Computed values

[r2SCAN+rVV10//rev-vdW-DF2] CHCHCHCHCHCH/Mo(110) adsorption system (remark: the same calculation in rev-vdW-DF2 missed its lab check): formation energy (against CH4(g) and H2(g)) = 4.14 eV
[RPBE//rev-vdW-DF2] Ni(CH2CHCH2)Cp adsorbed on Al/Ni-terminated NiAl(110) precovered with 12.8 Al per nm², 0.94 nm² cell (remark: the same calculation in rev-vdW-DF2 missed its lab check on clean surfaces): formation energy (against Ni(CH2CHCH2)Cp(g)) = 0.03 eV
[r2SCAN+rVV10//rev-vdW-DF2] CH2NCH2 adsorbed on N/Ti-terminated TiN(100) (remark: the same calculation in rev-vdW-DF2 missed its lab check): formation energy (against CH4(g), NH3(g) and H2(g)) = 2.86 eV
[rev-vdW-DF2] Ru(PhEt) adsorbed on Ru(0001), PhEt: ethylbenzene (remark: this method missed its lab check): formation energy (against Ru(s), CH4(g) and H2(g)) = 6.61 eV
[r2SCAN+rVV10//rev-vdW-DF2] Mo(CO)₅ adsorbed on the Mo/N-terminated (001) surface of β-Mo₂N (remark: the same calculation in rev-vdW-DF2 missed its lab check): formation energy (against Mo(s), CH4(g), H2O(g) and H2(g)) = 6.55 eV
[RPBE//rev-vdW-DF2] Al(N(CH3)3) adsorbed on Rh(111) (remark: the same calculation in rev-vdW-DF2 missed its lab check): formation energy (against Al(s), CH4(g), NH3(g) and H2(g)) = 1.41 eV
[HISS] interstitially incorporated O₂ molecule in underdense amorphous InGaZnO₄ (density 5.24 g cm⁻³), void-adjacent site where it sits as triplet O₂ in charge state 0, neither O bonded to a metal, EF at the CBM, relative to O₂ gas (remark: a learned potential made the glass; not checked against measurements, and a related check on crystals missed; without dispersion; one site in one model): formation energy (charge 0) = 0.25 eV, formation energy (charge -1) = -0.22 eV, formation energy (charge -2) = -0.70 eV
[optB88-vdW//rev-vdW-DF2] CH adsorbed on Ir(111) precovered with 5.8 I per nm², 1.03 nm² cell (remark: the same calculation in rev-vdW-DF2 missed its lab check on clean surfaces): formation energy (against CH4(g) and H2(g)) = 0.94 eV, change in adsorption energy from the clean surface (positive if weaker) = 0.45 eV
[DD-PBE0] F-doped amorphous Ga-Zn-O (one F_O, Ga:Zn = 1:1), n-type limit (EF at the CBM), chemical potentials set by ½F₂ and ½O₂, original first shell of the O site: Ga at 1.80 Å, Zn at 1.85 and 1.96 Å (remark: a learned potential made the glass; not checked against measurements; one site in one model; the ion has left its site, so it's more like an interstitial near a neutral vacancy): formation energy (charge -1) = -0.41 eV
[optB88-vdW//rev-vdW-DF2] OC(O)CC(O)CFO/Cu(111) adsorption system (remark: the same calculation in rev-vdW-DF2 missed its lab check; some starts fell apart, so it may be short-lived): formation energy (against H2O(g), CH4(g), HF(g) and H2(g)) = 7.98 eV
[r2SCAN+rVV10//rev-vdW-DF2] cyclo[CCCHCHCH]/θ-CuAl₂(001) (Al-terminated) (remark: the same calculation in rev-vdW-DF2 missed its lab check; the surface itself rearranges): formation energy (against CH4(g) and H2(g)) = 6.25 eV
[DFT-HSE06] an O vacancy near the interface of amorphous Al2O3 on amorphous In3GaZn2O8, 2.8 Å into the amorphous In3GaZn2O8 from interface 2, at a site bonded to 1 Ga + 1 In + 1 Zn, Fermi level at the VBM of amorphous In3GaZn2O8, against O2 molecules (remark: one site in one model; not converged with the cell's size; not checked against measurements): formation energy (charge +1) = 1.15 eV
[HISS] O₂ molecule at an interstitial site in amorphous InGaZnO with an In:Ga:Zn ratio of 2:1:2, relative to gas-phase O₂ with the Fermi level at the bottom of the conduction band, in the configuration beside a void that for defect charge 0 is triplet O₂, one oxygen atom bonded to zinc at 2.45 Å and the other to no metal (remark: a learned potential made the glass; not checked against measurements, and a related check on crystals missed; without dispersion; one site in one model; includes a lasting rearrangement of the glass): formation energy (charge 0) = 1.51 eV
[RPBE//rev-vdW-DF2] CH3CH(CH3)N adsorbed on Ni(111) (remark: the same calculation in rev-vdW-DF2 missed its lab check): formation energy (against CH4(g), NH3(g) and H2(g)) = 2.75 eV
[RPBE//rev-vdW-DF2] Al(N(CH3)2)Cp adsorbed on Al/Ir-terminated IrAl(110) (remark: the same calculation in rev-vdW-DF2 missed its lab check): formation energy (against Al(s), CH4(g), NH3(g) and H2(g)) = 7.01 eV
[RPBE//rev-vdW-DF2] CH3CH2CH2CH adsorbed on Si-terminated C49-TiSi2(021) (axes a < c < b) (remark: the same calculation in rev-vdW-DF2 missed its lab check): formation energy (against CH4(g) and H2(g)) = 3.60 eV
[rev-vdW-DF2] BC on the Si-terminated (110) surface of Mo₃Si (remark: this method missed its lab check): formation energy (against BH3(g), CH4(g) and H2(g)) = 0.70 eV
[r2SCAN+rVV10//rev-vdW-DF2] NH₂/CoSi₂(110) with mixed Co/Si termination (remark: the same calculation in rev-vdW-DF2 missed its lab check): formation energy (against NH3(g) and H2(g)) = -1.17 eV
[rev-vdW-DF2] Rh(CH₂CHCH)/RhSi(011) (MnP-type, Si-terminated, axes b < a < c) (remark: this method missed its lab check): formation energy (against Rh(s), CH4(g) and H2(g)) = 2.99 eV
[r2SCAN+rVV10//rev-vdW-DF2] cyclo[CH2CH2CH2CH2CH2CH] adsorbed on Si-terminated Mo5Si3(110) (remark: the same calculation in rev-vdW-DF2 missed its lab check): formation energy (against CH4(g) and H2(g)) = 4.20 eV
[DFT-HSE06] interstitial O in amorphous In-Ga oxide (In:Ga = 3:1), at a site where it rests at charge 0 as a peroxide ion, with O bonded to In at 2.16 Å, In at 2.25 Å, In at 2.45 Å, and O bonded to Ga at 2.01 Å, In at 2.10 Å, Fermi level at the conduction band minimum, against ½O2 (remark: a learned potential made the glass; not checked against measurements, and a related check on crystals missed; one site in one model): formation energy (charge 0) = 0.72 eV, formation energy (charge -2) = -0.28 eV
[optB88-vdW//rev-vdW-DF2] C2(ads) on nitrogen-terminated ε-TaN(101̄1) (remark: the same calculation in rev-vdW-DF2 missed its lab check): formation energy (against CH4(g) and H2(g)) = 2.34 eV
[HISS] Cl_O in amorphous In-Ga-Zn-O (In:Ga:Zn = 10:1:1), n-type limit (EF at the CBM), chemical potentials set by ½Cl₂ and ½O₂, original first shell of the O site: Ga at 1.84 Å, In at 2.04 and 2.14 Å (remark: a learned potential made the glass; not checked against measurements; one site in one model; includes a lasting rearrangement of the glass): formation energy (charge +1) = 1.96 eV
[DFT-HSE06] F at an interstitial site in amorphous In-Ga-Zn oxide (In:Ga:Zn = 5:1:6 at. ratio), at a site where it rests at charge -1 as a fluoride ion, with F bonded to Ga at 1.98 Å, Zn at 2.10 Å, In at 2.60 Å, Fermi level at the conduction band minimum, against ½F2 (remark: a learned potential made the glass; not checked against measurements; one site in one model): formation energy (charge -1) = -2.83 eV
[DD-PBE0] interstitial N₂ molecule in a-InZnO with In:Zn = 1:1, at a site beside a void where it rests at charge 0 as an N2 molecule, with N bonded to Zn at 2.37 Å, and N bonded to Zn at 2.17 Å, Zn at 2.36 Å, Fermi level at the conduction band minimum, against N2 gas (remark: a learned potential made the glass; not checked against measurements; without dispersion; one site in one model): formation energy (charge 0) = 2.65 eV
[RPBE//rev-vdW-DF2] CCHCHCHCC adsorbed on Si-terminated t-WSi₂(112) (remark: the same calculation in rev-vdW-DF2 missed its lab check): formation energy (against CH4(g) and H2(g)) = 9.29 eV
[RPBE//rev-vdW-DF2] ring-C6 adsorbed on Al-terminated Al3Ta(110), ring-C6: a ring of bare carbon atoms (remark: the same calculation in rev-vdW-DF2 missed its lab check): formation energy (against CH4(g) and H2(g)) = 14.05 eV